the product complex of the gas-phase ligand exchange Ru(Me-amd)2(CO)2 + AlCl3 → Ru(Me-amd)Cl(CO)2 + Al(Me-amd)Cl2, singlet; Me-amd: N,N'-dimethylacetamidinate by ωB97X-D3(BJ) => S_rel (298 K, 1 bar, separated reactants as zero) -226.5 J/(mol K), r(N–Al) for the extra bond linking the two reactants 1.98 Å, Mayer bond index of the additional N–Al bond joining the two reactants 0.62, net Hirshfeld charge on the first reactant moiety 0.53 e
reaction Si2H6* → 2 SiH3* on Si-terminated NbSi2(10-12) precovered with 5.2 I per nm², 1.53 nm² cell by harmonic transition-state theory on RPBE//rev-vdW-DF2 (remark: the surface itself rearranges; an adsorbed state may be short-lived; the layer rearranges into a higher form than its reference, and a lower one may exist; no saddle, and the path may rise further; the reactant is unbound in this method, so this means little) => log10 of the forward rate constant in s⁻¹ at 200 °C -9.9, log10 of the forward rate constant in s⁻¹ at 300 °C -6.4, log10 of the forward rate constant in s⁻¹ at 400 °C -3.9